DFT results

Within r2SCAN, tetragonal CuGa₅S₈ (P4̄2m) is found to have an aa component of the lattice thermal conductivity tensor at 300 K (BTE with r2SCAN force constants) of 10.58 W/m-K, a r2SCAN lattice thermal conductivity κ_L in the b direction at 300 K from the phonon Boltzmann equation of 10.58 W/m-K, a κ_L,c(300 K) from DFT (r2SCAN) + phonon BTE of 7.35 W/m-K, a cutoff MFP giving half of the total lattice thermal conductivity at 300 K by the BTE with the r2SCAN meta-GGA of 139.3 nm, a direction-averaged phonon thermal conductivity of the isotopically pure crystal at 300 K from the Boltzmann transport equation with r2SCAN of 9.63 W/m-K and a four-phonon scattering rate of heat-carrying phonons normalized to their total rate at 300 K (Boltzmann equation, r2SCAN functional) of 9.6 %.
hexagonal PtTi₃N₂ (P6₃/mmc) was studied in r2SCAN, where its volume per atom equals 11.6 Å^3/atom.
Within Meep, on r2SCAN, hexagonal Ni₂NbGa (P6₃/mmc) is found to have a 365 nm extinction ratio as a wire-grid polarizer of 36.7 dB and a wire-grid transmittance T at λ = 365 nm of 66 %.
trigonal BaCu₂SnS₄ (P3₁21) (temperature: 900, bands: hse06, carriers: holes, doping: 19) was studied in r2SCAN's bands fitted to HSE06's (with spin-orbit coupling), where its bandgap of the input band structure (HSE06 with SOC) equals 1.84 eV.
orthorhombic CaAlO(BO₃) (Ccc2) was studied in r2SCAN, where its aa component of the lattice thermal conductivity tensor at 300 K (BTE with r2SCAN force constants) equals 3.74 W/m-K, its r2SCAN lattice thermal conductivity κ_L in the b direction at 300 K from the phonon Boltzmann equation equals 2.87 W/m-K, its κ_L,c(300 K) from DFT (r2SCAN) + phonon BTE equals 4.59 W/m-K, its cutoff MFP giving half of the total lattice thermal conductivity at 300 K by the BTE with the r2SCAN meta-GGA equals 26.2 nm, its direction-averaged phonon thermal conductivity of the isotopically pure crystal at 300 K from the Boltzmann transport equation with r2SCAN equals 3.78 W/m-K and its four-phonon scattering rate of heat-carrying phonons normalized to their total rate at 300 K (Boltzmann equation, r2SCAN functional) equals 13.6 %.
orthorhombic ordered Sc₀.₅In₀.₅N (Pna2₁) was studied in a photodiode's simulation (drift-diffusion, with HSE06's gap and AMSET on r2SCAN's bands), where its photodiode 3 dB bandwidth equals 7.50 GHz, its efficiency-bandwidth product equals 7.50 GHz, its J_sat equals 596.2 A/cm² and its photodiode quantum efficiency (QE) at 248 nm equals 100 %.
Within r2SCAN, orthorhombic Na₃Ag₃Ga₈ (Immm) is found to have a ΔE_f of -0.14 eV atom⁻¹.
monoclinic Ca₄Nb₂O₉ (P2₁/c) was studied in MPB, on r2SCAN with the gap of HSE06, where its short-wavelength limit of anomalous group-velocity dispersion in a waveguide equals 632 nm.
TaCoB2 (Pnma) was studied in PBEsol, where its volume per atom equals 9.3 Å^3/atom.
Y3GaTe2 (Immm) was studied in HSE06, where its ΔE_f equals -1.30 eV atom⁻¹.
Within r2SCAN, orthorhombic Sc₅Co₂In₄ (Pbam) is found to have an ω_p,mid/ω_p,max (principal values) of 0.67, a flat-surface solar absorptance of 46 %, a visible light transmission (VLT) at 10 nm film thickness of 25 %, a plasmonic quality factor −ε_1/ε_2 at 633 nm of 0.00, a reflectance (633 nm) of 52 % and a reflectance contrast between polarisations at 633 nm of 3 points.
monoclinic BiS₂ (C2/m) was studied in HSE06+D3, where its volume per atom equals 22.5 Å^3/atom.
Within phonons at Γ and the response to a field (r2SCAN), monoclinic Cu₂CdSiTeS₃ (Cm) is found to have an ε_s (AMSET input) of 10.6 and an effective polar optical phonon energy ħω_po of 26 meV.
rhombohedral HgIn₄P₄S (R3m) was studied in Boltzmann equation in r2SCAN, where its proportion of κ_L due to wave-like phonon tunnelling at 300 K (Boltzmann equation, r2SCAN) equals 1.36 %, its lattice thermal conductivity anisotropy ratio κ_max/κ_min at 300 K (BTE, r2SCAN) equals 4.20, its lowest directional κ_L at 300 K (r2SCAN, phonon BTE) equals 1.49 W/m-K, its mean relative phonon linewidth at 300 K (BTE, r2SCAN) equals 2.05 % and its mean κ_lat at T = 300 K obtained by solving the phonon Boltzmann equation with r2SCAN force constants equals 4.68 W/m-K.
orthorhombic Cu₃PTe₂S₂ (Pmn2₁) was studied in HSE06, where its calculated band gap equals 0.48 eV.
Within r2SCAN, Co4Zn (I4/m) is found to have a modulus of elasticity in shear of 72 GPa and a tensile modulus of 192 GPa.